DFT results

At the PBE0 level, Mg2PbSe2Te [No. 36] (at the lattice parameters of Mg2CdSe2Te) shows a calculated minimum direct energy gap of 3.372 eV.
At the r2SCAN level, Hf3Ni3Ge2Si [No. 189] (at the lattice parameters of Hf3Ti3Ge2Si) shows a mean distance to the closest neighbouring atom of 2.661 Å and a mean bond length between the Ni site and its 12 nearest neighbours of 2.906 Å.
At the PBEsol level, Zn7Cu [No. 69] (biaxially strained by -3% in the (010) plane) shows a half-trace of the in-plane stress tensor (compression negative) of -5.160 GPa.
At the HSE06 level, AgHg2InSe4 [No. 40] shows a calculated E_gap of 0.00 eV.
According to HSE06, RhCo6Pt [No. 187] has an electronic DOS in a window of about ±0.2 eV centered on the Fermi energy of 0.331 states/eV per atom, a degree of spin polarisation around E_F of -43.33 % and a largest single-site spin moment (m_max) of 2.189 Bohr magnetons.
According to optB88-vdW, RhCo2Ir2Al5 [No. 123] (at the lattice parameters of RhCo2Ni2Al5) has an electronic DOS in a window of about ±0.2 eV centered on the Fermi energy of 0.282 states/eV per atom, a degree of spin polarisation around E_F of 8.99 % and a largest single-site spin moment (m_max) of 0.264 Bohr magnetons.
At the OFR2 level, TiIrRhGa [No. 119] (remark: doubtful: it includes the strain energy of another functional's geometry) shows an E_form of -0.87 eV/atom.
At the r2SCAN+D3(BJ) level, δ-GaSe [P63mc] (+2.4% uniaxial strain along [1-100]) shows an elastic strain energy of 3.916 meV per atom and a uniaxial normal stress (compression negative) of 2.202 GPa.
According to rev-vdW-DF2, TaNb2WSe8 [Pmm2] has an electronic DOS in a window of about ±0.4 eV centered on the Fermi energy of 0.604 states/eV per atom.
At the PBEsol level, Mg5Ag6In [No. 71] shows an electronic DOS in a window of about ±0.4 eV centered on the Fermi energy of 0.262 states/eV per atom.
According to r2SCAN, C4H6N2Se2Ge [No. 59] (remark: doubtful: it includes the strain energy of another functional's geometry) has an E_form of 0.01 eV/atom.
According to r2SCAN+D3(BJ), Ga2As2Se3Te3 [P2/m] (on the lattice of Ga2Sb2Se3Te3) has a K_0 of 15 GPa.
At the PET-OMat-S (machine-learned potential) level, V5Al4 [I4/mmm] shows an E_form of -0.17 eV/atom.
At the PBEsol level, PbMoF6 [No. 87] shows an average volume per atom of 20.4 Å3/atom.
According to PET-OMAD-S (machine-learned potential), V5Ta3 [No. 123] has an average volume per atom of 14.7 Å3/atom.
According to r2SCAN, CaSiF6 (calcium hexafluorosilicate) [No. 148] (-1% uniaxial deformation along [0001]) (remark: doubtful: it relaxed to a cell whose proportions differ from the given one's by over 8%) has a median photon energy of the optical transitions of 18.28 eV, an elastic strain energy of 0.009 meV per atom and a uniaxial normal stress (compression negative) of -0.364 GPa.